## HfO2 [Pca21], vacancy of Hf, charge -1, spin 1/2, about C1 symmetry, nucleus: Hf with 7 O at 2.02 to 2.40 Å, 2.4 Å from the atom with the most spin
HSE06 results
remark: the state is in doubt; the electron may be partly the host's own; the isotropic part lacks core polarization
¹⁷⁷Hf isotropic hyperfine parameter a_iso: -3.82 MHz
¹⁷⁷Hf anisotropic hyperfine parameter b (A∥ = a + 2b): 1.19 MHz